First-principles data

| Crystal | Space group | Theory | Result |
|---|---|---|---|
| rhombohedral ZnCo3Ca2 | R-3m | PBEsol+DMFT | maximum PM-phase persistent d-shell moment 0.807 μB; maximum short-time (τ = 0) d-shell moment 1.526 μB; quasi-particle mass in units of the bare band mass 2.745 |
| trigonal TiHf2S3Se3 | P3m1 | PBEsol+DMFT | maximum PM-phase persistent d-shell moment 0.000 μB; maximum short-time (τ = 0) d-shell moment 1.432 μB |
| tetragonal ZnFeCo2 | P4/mmm | PBEsol+DMFT | maximum PM-phase persistent d-shell moment 2.445 μB; maximum short-time (τ = 0) d-shell moment 2.678 μB |
| Nb | Im-3m | PBEsol+DMFT | maximum PM-phase persistent d-shell moment 0.146 μB; maximum short-time (τ = 0) d-shell moment 1.745 μB; quasi-particle mass in units of the bare band mass 1.124 |
| cubic CuMg3O4 | Pm-3m | PBEsol+DMFT | maximum PM-phase persistent d-shell moment 0.913 μB; maximum short-time (τ = 0) d-shell moment 0.958 μB |
| monoclinic Pd2GeO6 | C2/m | PBEsol+DMFT | maximum PM-phase persistent d-shell moment 0.008 μB; maximum short-time (τ = 0) d-shell moment 1.108 μB |
| tetragonal AuNi2MgN | P4/mmm | PBEsol+DMFT | maximum PM-phase persistent d-shell moment 0.125 μB; maximum short-time (τ = 0) d-shell moment 1.039 μB; quasi-particle mass in units of the bare band mass 1.497 |
| trigonal Nb2BaF6 | P-31m | PBEsol+DMFT | maximum PM-phase persistent d-shell moment 0.045 μB; maximum short-time (τ = 0) d-shell moment 1.478 μB |